Hf5Nb3N8 in P2/m, -0.5% axial strain in the [100] direction by revPBE => density of states within about 0.4 eV of the Fermi energy 0.317 states/eV per atom
W5MoN6 in P-6m2 by revPBE => density of states within about 0.4 eV of the Fermi energy 0.536 states/eV per atom
MnAu in Pm-3m, -0.5% uniaxial strain along [001] by LDA => density of states within about 0.4 eV of the Fermi energy 0.643 states/eV per atom, max. atomic spin moment ms 3.478 μB, strain energy per atom 0.017 meV atom⁻¹, σ_uniaxial (tensile > 0) -0.055 GPa; vs experiment: unstrained MnAu (CsCl type, tetragonally distorted at room temperature, P4/mmm): ordered moment = 4.6 μB (for Mn, extrapolated to 0 K)
PtCo11 in Pmm2, P = 10 GPa by LDA => density of states within about 0.4 eV of the Fermi energy 1.191 states/eV per atom, electron spin polarization in an energy window around EF -14.06 %, max. atomic spin moment ms 1.634 μB
HfZr2TaSe8 in C2/m by TPSS (remark: doubtful) => density of states within about 0.4 eV of the Fermi energy 0.270 states/eV per atom
CdGe2ZnS4 in P4mm, P = 3 GPa by rev-vdW-DF2 => density of states within about 0.4 eV of the Fermi energy 0.275 states/eV per atom
VW2MoS8 in P3m1, P = 1.5 GPa by PBE+D3(BJ) => density of states within about 0.4 eV of the Fermi energy 0.163 states/eV per atom, electron spin polarization in an energy window around EF -21.09 %, max. atomic spin moment ms 0.665 μB
Y2Bi2PCl in P3m1 by r2SCAN+D3(BJ) => density of states within about 0.4 eV of the Fermi energy 0.627 states/eV per atom
Ge4S5Se2Te in Cm, on the lattice of Sn4S5Se2Te by PBE => density of states within about 0.4 eV of the Fermi energy 0.417 states/eV per atom
C14 TiMn2, biaxial ε∥ = -1.5%, (0001) plane by PBEsol => density of states within about 0.4 eV of the Fermi energy 1.258 states/eV per atom, strain energy per atom 7.052 meV atom⁻¹, avg. in-plane stress (+ = tension) -6.080 GPa
Hf2ZrNbO8 in C222 by r²SCAN (remark: doubtful) => density of states within about 0.4 eV of the Fermi energy 0.314 states/eV per atom
MnFePtNi in P4mm by PBEsol (remark: doubtful) => density of states within about 0.4 eV of the Fermi energy 1.058 states/eV per atom, max. atomic spin moment ms 3.394 μB
NaLiV4O8 in F-43m by PBE => density of states within about 0.4 eV of the Fermi energy 0.598 states/eV per atom, electron spin polarization in an energy window around EF 81.53 %, max. atomic spin moment ms 1.370 μB
HfVN2 in Pmmm, biaxial ε∥ = -1.5%, (001) plane by PBE => density of states within about 0.4 eV of the Fermi energy 0.358 states/eV per atom, max. atomic spin moment ms 1.704 μB, strain energy per atom 9.640 meV atom⁻¹, avg. in-plane stress (+ = tension) -9.934 GPa
Ru6MoSi6 in P6/mmm by PBEsol => density of states within about 0.4 eV of the Fermi energy 0.703 states/eV per atom
Ga6N5P in P3m1 by r²SCAN => density of states within about 0.4 eV of the Fermi energy 0.035 states/eV per atom